First-principles data

[r2SCAN+rVV10] Cu4 Na2 Sc3 Sn4 (space group R3̄m, rhombohedral): volume = 20.3 Å³/atom
[DFT-r2SCAN] V8GeSi9As6 (space group Pmm2): density = 5.78 g/cm³, energy above competing phases = 46 meV/atom, cohesive energy = 4.60 eV/atom, states at Fermi level = 0.36 per eV per atom
[r2SCAN+DMFT at 600 K with a fixed double counting] Al2 Fe1 Ir2 Ta1 (space group P3̄m1, trigonal), double counting: fixed, kelvin: 600, wavelength: 633: paramagnet's gap in DMFT's optics = 0.0 eV, reflectance at 633 nm by DMFT = 49 %, absorption coefficient at 633 nm by DMFT = 45.0 per μm, weight of the conductivity under 0.5 eV by DMFT, as a share of the bands' = 82 %, solar absorptance of a metal's flat surface by DMFT = 51 %, daylight transmittance of a metal's 10 nm film by DMFT = 21 %
[DFT-r2SCAN] O8 Pb3 Sr2 (space group C2/m, monoclinic): bulk modulus = 94 GPa